| Compound | Case | Method | Remark | Result |
|---|---|---|---|---|
| isolated He⁰–Cs⁰ atom pair | lowest electronic state found, spin-unrestricted | scalar-relativistic r2SCAN | - | net number of unpaired electrons at 1.6 Å 1; net number of unpaired electrons at 1.8 Å 1; net number of unpaired electrons at 2 Å 1; net number of unpaired electrons at 2.2 Å 1; net number of unpaired electrons at 2.4 Å 1; net number of unpaired electrons at 2.6 Å 1 |
| isolated Tc⁰–Pd⁰ atom pair | lowest electronic state found, spin-unrestricted | scalar-relativistic ωB97M-V | unlike r2SCAN's | net number of unpaired electrons at 0.8 Å 5; net number of unpaired electrons at 1 Å 1; net number of unpaired electrons at 1.6 Å 1 |
| isolated Se⁰–Cs⁰ atom pair | lowest electronic state found, spin-unrestricted | scalar-relativistic r2SCAN | - | net number of unpaired electrons at 0.3 Å 1; net number of unpaired electrons at 0.35 Å 1; net number of unpaired electrons at 0.4 Å 1; net number of unpaired electrons at 0.45 Å 1; net number of unpaired electrons at 0.5 Å 3; net number of unpaired electrons at 0.6 Å 5 |
| isolated N⁰–Lu⁰ atom pair | lowest electronic state found, spin-unrestricted | scalar-relativistic r2SCAN | spin-contaminated, so the true ground state's may differ | net number of unpaired electrons at 1 Å 0.00; net number of unpaired electrons at 1.1 Å 0.00; net number of unpaired electrons at 1.2 Å 0.00; net number of unpaired electrons at 1.5 Å 0.00; net number of unpaired electrons at 1.6 Å 0.00 |
| isolated neutral Br–Br diatomic system | lowest electronic state found, spin-unrestricted | scalar-relativistic r2SCAN | - | net number of unpaired electrons at 0.3 Å 2; net number of unpaired electrons at 0.35 Å 2; net number of unpaired electrons at 0.45 Å 2; net number of unpaired electrons at 0.5 Å 2; net number of unpaired electrons at 0.6 Å 4; net number of unpaired electrons at 0.7 Å 0.00 |
| an isolated pair of neutral H and Pb atoms | lowest electronic state found, spin-unrestricted | scalar-relativistic Hartree-Fock | unlike r2SCAN's | net number of unpaired electrons at 0.9 Å 3 |
| isolated O⁰–Ir⁰ atom pair | lowest electronic state found, spin-unrestricted | scalar-relativistic Hartree-Fock | unlike r2SCAN's | net number of unpaired electrons at 1.4 Å 3; net number of unpaired electrons at 1.5 Å 3 |
| isolated H⁰–Ga⁰ atom pair | lowest electronic state found, spin-unrestricted | scalar-relativistic r2SCAN | - | net number of unpaired electrons at 0.05 Å 2; net number of unpaired electrons at 0.07 Å 2; net number of unpaired electrons at 0.1 Å 2; net number of unpaired electrons at 0.125 Å 2; net number of unpaired electrons at 0.15 Å 2; net number of unpaired electrons at 0.2 Å 2 |
| isolated Li⁰–S⁰ atom pair | lowest electronic state found, spin-unrestricted | scalar-relativistic r2SCAN | - | net number of unpaired electrons at 0.05 Å 1; net number of unpaired electrons at 0.07 Å 1; net number of unpaired electrons at 0.1 Å 1; net number of unpaired electrons at 0.125 Å 1; net number of unpaired electrons at 0.15 Å 1; net number of unpaired electrons at 0.2 Å 1 |
| an isolated pair of neutral S and Ti atoms | lowest electronic state found, spin-unrestricted | scalar-relativistic r2SCAN | spin-contaminated, so the true ground state's may differ | net number of unpaired electrons at 0.5 Å 0.00; net number of unpaired electrons at 0.7 Å 0.00 |
| isolated neutral H–H diatomic system | lowest electronic state found, spin-unrestricted | scalar-relativistic r2SCAN | - | net number of unpaired electrons at 0.05 Å 0.00; net number of unpaired electrons at 0.07 Å 0.00; net number of unpaired electrons at 0.1 Å 0.00; net number of unpaired electrons at 0.125 Å 0.00; net number of unpaired electrons at 0.15 Å 0.00; net number of unpaired electrons at 0.2 Å 0.00 |
| isolated F⁰–Re⁰ atom pair | lowest electronic state found, spin-unrestricted | scalar-relativistic ωB97M-V | unlike r2SCAN's | net number of unpaired electrons at 1.4 Å 4 |
| isolated Tc⁰–Sb⁰ atom pair | lowest electronic state found, spin-unrestricted | scalar-relativistic Hartree-Fock | unlike r2SCAN's | net number of unpaired electrons at 0.45 Å 4; net number of unpaired electrons at 1.3 Å 2; net number of unpaired electrons at 1.4 Å 4; net number of unpaired electrons at 1.5 Å 6; net number of unpaired electrons at 1.6 Å 6; net number of unpaired electrons at 1.8 Å 4 |
| isolated F⁰–Cr⁰ atom pair | lowest electronic state found, spin-unrestricted | scalar-relativistic r2SCAN | - | net number of unpaired electrons at 0.4 Å 1; net number of unpaired electrons at 0.45 Å 1; net number of unpaired electrons at 0.5 Å 1; net number of unpaired electrons at 0.6 Å 1; net number of unpaired electrons at 0.7 Å 1; net number of unpaired electrons at 0.8 Å 1 |
| isolated neutral He–He diatomic system | lowest electronic state found, spin-unrestricted | scalar-relativistic r2SCAN | - | net number of unpaired electrons at 0.05 Å 0.00; net number of unpaired electrons at 0.07 Å 0.00; net number of unpaired electrons at 0.25 Å 2; net number of unpaired electrons at 0.3 Å 2; net number of unpaired electrons at 0.4 Å 0.00; net number of unpaired electrons at 0.45 Å 0.00 |
| isolated Be⁰–K⁰ atom pair | lowest electronic state found, spin-unrestricted | scalar-relativistic CCSD(T) | unlike r2SCAN's | net number of unpaired electrons at 0.7 Å 1; net number of unpaired electrons at 1.1 Å 1; net number of unpaired electrons at 1.2 Å 1; net number of unpaired electrons at 1.3 Å 1; net number of unpaired electrons at 1.4 Å 1; net number of unpaired electrons at 1.5 Å 1 |
| an isolated pair of neutral Sr and W atoms | lowest electronic state found, spin-unrestricted | scalar-relativistic r2SCAN | - | net number of unpaired electrons at 0.35 Å 4; net number of unpaired electrons at 0.4 Å 0.00; net number of unpaired electrons at 0.45 Å 0.00; net number of unpaired electrons at 0.5 Å 0.00; net number of unpaired electrons at 0.6 Å 0.00; net number of unpaired electrons at 0.7 Å 0.00 |
| an isolated pair of neutral Xe atoms | lowest electronic state found, spin-unrestricted | scalar-relativistic CCSD(T) | unlike r2SCAN's | net number of unpaired electrons at 0.9 Å 0.00; net number of unpaired electrons at 1.5 Å 0.00; net number of unpaired electrons at 1.6 Å 0.00 |
| an isolated pair of neutral Be and Cs atoms | lowest electronic state found, spin-unrestricted | scalar-relativistic r2SCAN | - | net number of unpaired electrons at 0.125 Å 3; net number of unpaired electrons at 0.15 Å 3; net number of unpaired electrons at 0.2 Å 3; net number of unpaired electrons at 0.25 Å 3; net number of unpaired electrons at 0.3 Å 3; net number of unpaired electrons at 0.35 Å 3 |
| isolated Rb⁰–Cs⁰ atom pair | lowest electronic state found, spin-unrestricted | scalar-relativistic Hartree-Fock | unlike r2SCAN's | net number of unpaired electrons at 0.5 Å 4; net number of unpaired electrons at 0.6 Å 4; net number of unpaired electrons at 1.1 Å 2; net number of unpaired electrons at 1.2 Å 4; net number of unpaired electrons at 1.3 Å 4 |
| an isolated pair of neutral I and W atoms | lowest electronic state found, spin-unrestricted | scalar-relativistic Hartree-Fock | unlike r2SCAN's | net number of unpaired electrons at 0.5 Å 3; net number of unpaired electrons at 0.9 Å 3; net number of unpaired electrons at 1 Å 3; net number of unpaired electrons at 1.1 Å 3; net number of unpaired electrons at 1.3 Å 3; net number of unpaired electrons at 1.4 Å 5 |
| an isolated pair of neutral Cu and Os atoms | lowest electronic state found, spin-unrestricted | scalar-relativistic r2SCAN | - | net number of unpaired electrons at 1.6 Å 3; net number of unpaired electrons at 1.8 Å 3; net number of unpaired electrons at 2 Å 3; net number of unpaired electrons at 2.2 Å 3 |
| isolated Si⁰–Rb⁰ atom pair | lowest electronic state found, spin-unrestricted | scalar-relativistic r2SCAN | - | net number of unpaired electrons at 1.8 Å 1; net number of unpaired electrons at 2 Å 1; net number of unpaired electrons at 2.2 Å 3; net number of unpaired electrons at 2.4 Å 3; net number of unpaired electrons at 2.6 Å 3 |
| an isolated pair of neutral Ga and Sn atoms | lowest electronic state found, spin-unrestricted | scalar-relativistic Hartree-Fock | unlike r2SCAN's | net number of unpaired electrons at 0.35 Å 3; net number of unpaired electrons at 2 Å 3 |